When Ca2MnS3 (space group C2/m) (at 6 GPa) is calculated with r2SCAN, the conduction-band effective mass is 0.50 m_0.

When rhombohedral Y₄Sr₃O₉ (space group R3) is calculated with PBEsol, the average volume per atom is 16 A^3/atom.

When orthorhombic PdNb₅TiTa (space group Immm) (uniaxial ε_[100] = +2.4%, ε_⊥ = 0) is calculated with r2SCAN, the mean nearest-neighbour distance is 2.846 Å, the shortest Pd–neighbor distance in the first coordination shell is 2.846 Å and the longest Pd–neighbour distance in the first coordination sphere is 2.846 Å.

We ran r2SCAN on Mo7Ru (space group Im-3m) (on the lattice of V7Ru) and found that its density of states within about 0.2 eV of the Fermi energy is 0.860 states/eV per atom, its Hill-averaged shear modulus G_H is 177.6 GPa, its E_Hill is 477.1 GPa, its second-order elastic constant C11 is 736.3 GPa, its second-order elastic constant C12 is 392.5 GPa and its second-order elastic constant C44 is 181.5 GPa.

We ran LAK on rhombohedral CuCo₃W₂ (space group R3̄m) (at the lattice parameters of Nb₂Co₃Cu) and found that its magnetic moment per atom is 1.2 μ_B/atom.

We ran r2SCAN on LaCoGa6 (space group P4/mmm) and found that its density of states within about 0.2 eV of the Fermi energy is 0.381 states/eV per atom, its Hill-averaged shear modulus G_H is 46.41 GPa, its E_Hill is 119.2 GPa, its second-order elastic constant C11 is 161.2 GPa, its second-order elastic constant C12 is 48.11 GPa and its second-order elastic constant C13 is 64.20 GPa.

We ran EAM (force field) on orthorhombic MoW₅Ta₆ (space group Immm) and found that its B_0 is 238 GPa.

When tetragonal CoIr₉Ru₂ (space group P4/mmm) ((100)-plane biaxial strain: -0.5%) is calculated with PBEsol, the density of states within about 0.4 eV of the Fermi energy is 0.983 states/eV per atom, the spin polarization P close to the Fermi level is -0.43 %, the strain energy E_s is 1.473 meV atom⁻¹ and the mean in-plane normal stress in the tension-positive convention is -3.422 GPa.

We ran PBEsol on tetragonal Ni₂Co₅ (space group I4/mmm) (at 2 GPa) and found that its lattice constant a is 2.440 Å, its lattice parameter c is 24.20 Å, its density is 9.502 g/cm3, its mean nearest-neighbour distance is 2.438 Å and its mean Co-site bond distance (CN = 12) is 2.439 Å.

When tetragonal In₂CS (space group I4̄2d) is calculated with HSE06, the calculated lowest direct band-gap energy E_dir is 1.506 eV and the hole effective mass (harmonic mean over directions) is 0.257 m_0.

We ran BEEF-vdW on In6AlSb7 (space group R3m) (+1.5% uniaxial strain along [1-100]) and found that its calculated energy band gap is 0.0 eV.

We ran r2SCAN on CuSnF6 (space group I4/m) and found that its maximum local spin moment is 0.823 Bohr magnetons.

When LaYAl2O6 (space group P-3m1) is calculated with PBEsol, the conduction-band effective mass is 0.40 m_0.

When orthorhombic Sc₄S₃ (space group Cmmm) ((001)-plane biaxial strain: -3%) is calculated with PET-OMat-S (machine-learned potential), the strain energy E_s is 18.00 meV atom⁻¹ and the mean in-plane normal stress in the tension-positive convention is -5.402 GPa.

We ran r2SCAN50 on monoclinic AgNCO (space group Pm) and found that its calculated energy band gap is 6.0 eV.

When monoclinic Ti₂ZrGeO₈ (space group Cm) (at 10 GPa) is calculated with r2SCAN (remark: doubtful), the hole effective mass (harmonic mean over directions) is 4.051 m_0.